Simulation summary

Compound	Symmetry	System	Functional	Remark	Result
K4BaU3O12	Im-3m	V substituting for U, 1 in 6	DFT-PBEsol	-	computed largest energy gap near the Fermi level 1.613 eV; computed E_LUMO − E_HOMO 0.000 eV
cubic Cu3AsS4	P-43m, no. 215	-	r2SCAN+rVV10	-	average DOS within approximately ±0.4 eV of the Fermi level 0.340 states/eV per atom
orthorhombic Pb2CoLaSi	Fmm2, no. 42	-	PBEsol+DMFT	-	largest lasting magnetic moment of any d shell in the paramagnetic regime 0.115 Bohr magnetons; instantaneous d-shell moment (maximum over sites) 1.367 Bohr magnetons; quasi-particle mass in units of the bare band mass 1.181
Heusler SnPd2Er(110)	-	7.1 Å film	DFT-PBEsol	-	work function φ 3.64 eV
orthorhombic Zn5Pd6Y	Cmmm, no. 65	-	PET-MAD-S 1.6 (machine-learned potential)	-	heat of formation -0.64 eV atom⁻¹
Ti3MoGa2	Cmmm	(100) surface, 8.5 Å film	DFT (r2SCAN)	-	average DOS within approximately ±0.2 eV of the Fermi level 0.952 states/eV per atom
monoclinic Al2Ga4N3P3	P2, no. 3	neutral V_Al defect (site 2 of 2), 24-atom cell, from the pure elements	DFT (r2SCAN)	-	defect formation energy 3.75 eV
orthorhombic ordered In0.5Ga0.5S0.5Se0.5	Pmn2_1, no. 31	-	SCAN	-	computed lowest direct band-gap energy E_dir 1.700 eV
NaO	Immm	(100) surface, 12.5 Å film	r2SCAN+D4	doubtful: it includes the strain energy of another functional's geometry	surface energy σ 0.77 J/m^2
NpAsTe	P4/nmm	(100) surface, 10.1 Å film	DFT-PBEsol	-	surface energy σ 1.06 J/m^2
orthorhombic CrSnAgSe3(010)	Cmcm, no. 63	7.2 Å film	DFT-PBEsol	-	mean nearest-neighbour (NN) spacing 2.514 Å; slab thickness d between the centres of the outermost atoms 5.194 Å; minimum interatomic distance 2.418 Å
Rb2SrCaAs2	P-4m2	neutral Ca vacancy, 24-atom cell, from the pure elements	SevenNet-0+D3(BJ) (machine-learned potential)	-	defect formation energy 2.35 eV